Computed values

DFT-r2SCAN predicts that an Al_Si-Cu_i pair in diamond cubic Si (charge state 0, C_3v symmetry) has a length of the shortest Al–Si bond at the defect center in a supercell of 64 lattice sites with single-k-point sampling of 2.355 Å and a net spin magnetic moment of 0 μ_B.